First-principles data

MACE-MPA-0 (machine-learned potential) run on LaThN2I (#11), at 3 GPa finished: lowest zone-center optical phonon frequency (negative if imaginary) = 41.50 cm⁻¹
DFT-PBEsol run on Cs3SeO4H (#215) (remark: without LO-TO splitting) finished: highest-frequency Γ mode without LO–TO splitting = 814 cm⁻¹
PET-MAD-S 1.6 (machine-learned potential) run on SrTiCl6 (#166) (remark: without LO-TO splitting) finished: highest-frequency Γ mode without LO–TO splitting = 341 cm⁻¹
MACE-MPA-0 (machine-learned potential) run on MoNi2 (#63), on the lattice of MoRh2 (remark: without LO-TO splitting) finished: highest-frequency Γ mode without LO–TO splitting = 165 cm⁻¹